Simulation summary

1. alpha-aluminum(III) oxide, point defect Fe_i, charge +3, spin 1/2, about Ci symmetry, nucleus: O with 1 Fe at 1.88 Å and 4 Al at 1.91 to 2.15 Å, 1.88 Å from the atom with the most spin, mean of 2 alike: r2SCAN on HSE06 geometries (remark: in a test radical the isotropic part was over 25% off the all-electron value) ¹⁷O hyperfine coupling (Axx + Ayy + Azz)/3 -0.39 MHz, anisotropic ¹⁷O hyperfine coupling constant b (A∥ = a + 2b) -3.92 MHz